Calculated properties

We ran transition-state theory on optB88-vdW//r2SCAN+rVV10 on the reaction [C4H9S]* + LaCp3 → C5H5* + [C4H9S]La(C5H5)2* (LaCp3 = tris(cyclopentadienyl)lanthanum) at a full inhibitor layer of butanethiol (bound by BuSH + OH* → C4H9S* + H2O; 3.3 per nm²) on amorphous HfO2 with 6.7 OH per nm² (1.19 nm² cell, gas at 10 Pa) (remark: not checked against measurements; an unconfirmed saddle; in the adsorbed product the ligand only bridges to the surface; one patch of a glass that a learned potential made; with estimated vibrations) and found that its log k$_{b}$ (base 10, backward reaction, s⁻¹) at 250 °C is 7.3.